When CaGeO3 perovskite in Pnma (+1% uniaxial strain along [001]) is calculated with r2SCAN+D3(BJ), the softest optical mode frequency at q = 0 (negative if unstable) is 149.4 cm^-1, the relative permittivity εr (electronic contribution, averaged over directions) is 4.060 and the directionally averaged long-wavelength refractive index is 2.015.
We ran r2SCAN on ordered In0.2Ga0.4Al0.4N in R3m and found that its softest optical mode frequency at q = 0 (negative if unstable) is 73.47 cm^-1.
We ran PET-MAD-S 1.6 (machine-learned potential) on CsScCdBr6 in P312 and found that its softest optical mode frequency at q = 0 (negative if unstable) is 32.24 cm^-1.
When VNi5 in P-62m is calculated with r2SCAN, the softest optical mode frequency at q = 0 (negative if unstable) is 155.8 cm^-1.
When ordered In0.5Ga0.5S in R3m (+1% uniaxial strain along [0001], other dimensions held) is calculated with PET-OMat-S+D3(BJ) (machine-learned potential), the softest optical mode frequency at q = 0 (negative if unstable) is 22.39 cm^-1.
When PdIn2 in R-3m (on the lattice of AgIn2) is calculated with r2SCAN, the softest optical mode frequency at q = 0 (negative if unstable) is 45.11 cm^-1.
We ran MACE-MPA-0+D3(BJ) (machine-learned potential) on LuGaAl2Se6 in R3m and found that its softest optical mode frequency at q = 0 (negative if unstable) is 19.03 cm^-1.
We ran r2SCAN on Pd2Tl3 in P-3m1 and found that its softest optical mode frequency at q = 0 (negative if unstable) is 57.93 cm^-1.
We ran HSE06 on ordered Mg0.5Zn0.5La in P4/mmm and found that its softest optical mode frequency at q = 0 (negative if unstable) is 84.53 cm^-1.
We ran EAM (force field) on WPd2Ag in P4/mmm and found that its softest optical mode frequency at q = 0 (negative if unstable) is 69.99 cm^-1.
When In3Ga2As2Bi3 in R3m (on the lattice of In3Ga2As2Sb3) is calculated with SevenNet-0 (machine-learned potential), the softest optical mode frequency at q = 0 (negative if unstable) is 15.06 cm^-1.
When 1T-PdS2 (on the lattice of PdSe2) is calculated with rVV10, the softest optical mode frequency at q = 0 (negative if unstable) is 204.8 cm^-1.